Computed values

EuCuIn4 (Cmcm)
functional: r2SCAN
shear modulus: 29.3 GPa
Young's modulus: 75 GPa

AsBrCl4 (Pmmn)
functional: HSE06
calculated least direct gap: 2.38 eV

dimolybdenum carbide (Pbcn)
functional: r2SCAN
volume: 12 Å³/atom

Nb4Pd5Sn5 (I-4)
functional: r2SCAN
volume: 21 Å³/atom

LuYTaVO8 (C2)
functional: r2SCAN
formation energy: -3.4 eV/atom

YOCl (Pmmn)
functional: r2SCAN+D4
density: 3.54 g/cm³

Na4Ti11O24 (P21/m)
functional: r2SCAN+rVV10
calculated least direct gap: 3.57 eV

Cs2Zn3SnP4 (P4_2/mcm)
functional: PBE
volume: 26 Å³/atom